Simulation summary

At the r²SCAN ΔSCF on r²SCAN+rVV10 geometries level, a Sn atom (in a molecule with no bond to the surface; bonded to 4 N) of intact adsorbed Sn(NMe2)4 on a-SiO2 with CH3 bonded to surface Si at 4.1 groups/nm² (θ = 0.69 nm⁻²) (remark: not checked against measurements; one small patch, and a learned potential made the glass) shows a core-level Sn 3d5/2 binding-energy shift (relative to Sn bonded to 4 N in gaseous Sn(NMe2)4) of -0.58 eV, an initial-state part of the Sn 3d5/2 shift (relative to Sn bonded to 4 N in gaseous Sn(NMe2)4) of -0.03 eV and a final-state (screening) part of the Sn 3d5/2 shift (relative to Sn bonded to 4 N in gaseous Sn(NMe2)4) of -0.55 eV. At the r²SCAN ΔSCF on r²SCAN+rVV10 geometries level, a surface Sn atom (bonded to 5 O, and to Cl of the adsorbate; 1.3 Å below the adsorbate-free surface's top heavy atom; one of 2 alike) beside the adsorbed product of the step MoO2Cl2 → MoO2Cl* + Cl* on bare rutile SnO2(110) (coverage 0.78 per nm²) (remark: its lab check passed, but had no case like this; the product may have lower forms) shows a Sn 3d5/2 BE shift from the substrate signal of 0.21 eV, an initial-state component of the Sn 3d5/2 binding energy shift with respect to the substrate line of 0.13 eV and a final-state (screening) contribution to the Sn 3d5/2 binding energy shift from the substrate line of 0.08 eV.